First-principles data

compound, symmetry, case, method, remark, result, observed
MnNiCl6, P-31m, -, LDA, -, magnetic moment 0.62 Bohr magnetons per atom, -
Br1 C6 Cl2 N3 O6, No. 5, under an applied pressure of 1.5 GPa, r²SCAN+D3(BJ)-ATM, -, volume 15.1 A^3/atom, -
C4Cl3CoO4Si, R3, +0.75% uniaxial strain along [11-20], r²SCAN+rVV10, -, effective mass of electrons 6.68 m_0, -
C₁₀H₈BrNO₂S, No. 2, -, r²SCAN+D3(BJ), -, computed minimum direct band gap 3.918 eV, -
Bi1 Ge1 Sb1 Te4, -, "isolated sheet, ε_biax = +3.6% in plane", r²SCAN, -, "E_strain 18.23 meV per atom; average in-plane stress σ2D (+ tensile, − compressive) 3.361 N/m", -
Ge2 O6 Pb1 Sr1, No. 225, uniaxial [111] strain of +0.75%, SevenNet-0 (machine-learned potential), -, E_strain 0.580 meV per atom; applied uniaxial stress (σ > 0 for tension) 2.118 GPa, -
β-InSe, -, uniaxial [0001] strain of +1%, r²SCAN+D3(BJ), -, average transverse strain -0.109 %, -
La3 O7 V2, No. 139, -, PBEsol, not the ground state, magnetic moment 0.19 Bohr magnetons per atom, -
Fe1 Ga1 N1 Ni2, No. 123, -, PBEsol+SOC, -, computed energy band gap 0.00 eV, -
Gd1 K1 S2, No. 166, -, PBEsol, -, calculated density 4.221 g/cc; nearest-neighbor distance averaged over all atoms 2.864 Å; cell length a 4.041 Å; c lattice constant 21.74 Å; average distance from the K site to its 6 nearest neighbors 3.168 Å, "a = 4.075, c = 21.89 Å (α-NaFeO2 type, X-ray diffraction)"
Ir1 Mn1, No. 123, -, BEEF-vdW, -, electronic density of states near the Fermi level (within about 0.4 eV) 1.097 states/eV per atom; largest local spin magnetic moment μ_spin 2.579 Bohr magnetons; magnetocrystalline anisotropy per atom (positive favours an easy axis over an easy plane) 0.814 meV per atom; MAE per unit volume (positive for easy-axis anisotropy) 9.696 MJ/m³; orbital moment of the most magnetic element 0.082 Bohr magnetons, -
Al5 As4 Ga1 Sb2, No. 156, sheared by +1.8% between the [0001] and [1-100] axes, PBEsol, -, E_strain 0.678 meV per atom; τ 0.487 GPa, -
TiWCo4Ag2, P-4m2, -, MACE-MPA-0 (machine-learned potential), -, volume 13.5 A^3/atom, -
Ca2LaAuSe4, Cmmm, -, PBEsol, -, enthalpy of formation -1.50 eV per atom, -
Cl1 F2 Na1 Sn1, No. 11, -, LDA, doubtful: it includes the strain energy of another functional's geometry, enthalpy of formation -2.32 eV per atom, -
Mn3 Mo1 O6, No. 148, -, HSEsol, -, computed energy band gap 1.17 eV, -
Co3 Zn1, No. 166, -, optPBE-vdW, -, enthalpy of formation 0.04 eV per atom, -
Pb2 Se3 Sn2 Te1, No. 99, -, PET-OMAD-S (machine-learned potential), without LO-TO splitting, top zone-centre optical mode 135 cm⁻¹, -
Al1 Rh1 Ru1 Ti1, No. 216, +1.2% biaxial strain parallel to (110), r²SCAN, -, computed energy band gap 0.00 eV, -
Ag4 Al3 Ga1 Te8, No. 8, uniaxial [001] strain of -4.5%, SevenNet-l3i5 (machine-learned potential), -, volume 31.3 A^3/atom, -
Au7 Li1, No. 139, constrained to the Au₇Cu lattice, LDA, doubtful, electronic density of states near the Fermi level (within about 0.2 eV) 0.267 states/eV per atom, -
Ag3 Hf5, No. 123, -, PET-OMat-S (machine-learned potential), -, volume 20.5 A^3/atom, -
As1 F5 Fr2 O1, No. 107, under an applied pressure of 6 GPa, HSE06, -, computed energy band gap 5.19 eV, -
B1 Fe5 Ge2, No. 140, -, PBEsol, -, B0 180 GPa, -